Formula; Space group; System; Method; Remark; Result
Ca6Bi2AsP; P2_1/c; O_P, growth conditions giving the lowest defect formation energy; r2SCAN+rVV10 with HSE06 band edges; -; formation energy (E_F = E_g/2) 1.38 eV
B-Ta2O5; -; Ga_Ta; r2SCAN with HSE06 band edges; further charges may be stable; "ZPL (e⁻ capture at q = -1) 3.46 eV; relaxation energy for electron capture in charge state -1 1.44 eV; ⟨ħω⟩ (e⁻ capture, initial q = -1) 53 meV; lower limit on the Huang–Rhys factor for electron capture by a center of charge -1 27.5; classical CC-diagram barrier to nonradiative electron trapping by a defect of charge -1 0.70 eV; emission peak energy for radiative electron capture in charge state -1 2.02 eV"